Computed values

Cd5Hg3S4Se4 (R3m), neutral Se interstitial, 48-atom cell, from the pure elements
functional: MACE-MPA-0+D3(BJ) (machine-learned potential)
formation enthalpy: 1.04 eV

orthorhombic Au<sub>3</sub>Nb<sub>13</sub> (Pmmm), neutral gold monovacancy (VAu) (site 1 of 2), in the niobium-rich limit, using a cell of 32 atoms
functional: r2SCAN meta-GGA
formation enthalpy: 3.25 eV

triclinic Al<sub>11</sub>RuY (P-1), neutral aluminum monovacancy (VAl) (next to 9 Al, 1 Ru and 2 Y), 26-atom host supercell, chemical potentials taken from the elemental phases
functional: DFT (PBEsol)
formation enthalpy: 0.56 eV

orthorhombic InZn<sub>3</sub>Hf<sub>2</sub> (Fmmm), neutral indium-on-hafnium antisite (InHf) (next to 2 Hf, 2 In and 10 Zn), 36-atom host supercell, chemical potentials taken from the elemental phases
functional: r2SCAN+rVV10+SOC
remark: doubtful: it includes the strain energy of another functional's geometry
formation enthalpy: 1.28 eV

monoclinic In<sub>8</sub>P<sub>5</sub>Sb<sub>3</sub> (Pm), neutral antimony-on-indium antisite (SbIn) (site 6 of 8), 32-atom host supercell, chemical potentials taken from the elemental phases
functional: DFT (PBEsol)
formation enthalpy: 1.49 eV

monoclinic Zr<sub>3</sub>HfSeTe<sub>7</sub> (Pm), neutral tellurium monovacancy (VTe) (site 4 of 7), 24-atom host supercell, chemical potentials taken from the elemental phases
functional: HSE06+D3(BJ)
remark: doubtful: it includes the strain energy of another functional's geometry
formation enthalpy: 3.85 eV

Y3Pd2 (R-3), neutral Pd interstitial, 30-atom cell, Y-rich
functional: HSE06 hybrid DFT
remark: doubtful: it includes the strain energy of another functional's geometry
formation enthalpy: 0.72 eV

monoclinic Zr<sub>4</sub>HfC<sub>5</sub> (C2/m), neutral carbon monovacancy (VC) (site 1 of 3), 30-atom host supercell, chemical potentials taken from the elemental phases
functional: DFT (PBEsol)
formation enthalpy: 0.89 eV

IrCo3Si2 (Pmc21), neutral Si vacancy (10-fold site), 24-atom cell, from the pure elements
functional: r2SCAN meta-GGA
formation enthalpy: 2.63 eV

tetragonal NbTa<sub>2</sub>VC<sub>4</sub> (I-4m2), neutral carbon monovacancy (v<sub>C</sub>) (next to 1 Nb, 3 Ta and 2 V), 32-atom host supercell, chemical potentials taken from the elemental phases
functional: r2SCAN meta-GGA
formation enthalpy: 0.34 eV

trigonal NbTaC<sub>2</sub> (P31m), neutral tantalum monovacancy (VTa) (3-fold site), 36-atom host supercell, chemical potentials taken from the elemental phases
functional: HSE06 hybrid DFT
remark: doubtful: it includes the strain energy of another functional's geometry
formation enthalpy: 2.77 eV

orthorhombic W<sub>3</sub>TaSe<sub>8</sub> (Imm2), neutral tungsten-on-selenium antisite (WSe) (site 1 of 4), 24-atom host supercell, chemical potentials taken from the elemental phases
functional: MACE-MPA-0 (machine-learned potential)
remark: doubtful: it includes the strain energy of another functional's geometry
formation enthalpy: 5.10 eV

tetragonal Sc<sub>4</sub>O<sub>5</sub> (I4/m), neutral oxygen monovacancy (VO) (5-fold site), in the scandium-rich limit, using a cell of 36 atoms
functional: DFT (PBEsol)
formation enthalpy: 0.64 eV

monoclinic HgNaSe (C2/m), neutral mercury monovacancy (VHg), 24-atom host supercell, chemical potentials taken from the elemental phases
functional: PET-OMat-S (machine-learned potential)
remark: doubtful: the cell, or its vacuum, may be too small for this result
formation enthalpy: 0.79 eV

trigonal Sn<sub>2</sub>Ge<sub>2</sub>S<sub>3</sub>Se<sub>5</sub> (P3m1), neutral sulfur-on-tin antisite (SSn) (next to 3 S and 3 Se), 36-atom host supercell, chemical potentials taken from the elemental phases
functional: DFT-LDA
formation enthalpy: 1.64 eV

cubic BiAg<sub>4</sub>Sb (F-43m), neutral silver-on-antimony antisite (AgSb), 48-atom host supercell, chemical potentials taken from the elemental phases
functional: MACE-MPA-0 (machine-learned potential)
formation enthalpy: -0.09 eV